First-principles data

- Ca2GeO4 [Fd-3m]: r2SCAN+rVV10 calculated minimum direct band gap 3.00 eV
- GeSeS [P21/c]: HSE06 calculated minimum direct band gap 2.95 eV